r²SCAN gives ZnHgSeTe [P3m1] (remark: doubtful) a G_Hill of 15.94 GPa, a VRH Young's modulus of 43.00 GPa, an elastic constant C11 of 63.80 GPa, an elastic constant C12 of 39.08 GPa, an elastic constant C13 of 32.28 GPa and an elastic constant C33 of 95.57 GPa.
SevenNet-l3i5 (machine-learned potential) gives MnPtNi₆ [P4/mmm] a G_Hill of 73.44 GPa, a VRH Young's modulus of 195.1 GPa, an elastic constant C11 of 251.6 GPa, an elastic constant C12 of 162.4 GPa, an elastic constant C13 of 158.5 GPa and an elastic constant C33 of 244.8 GPa.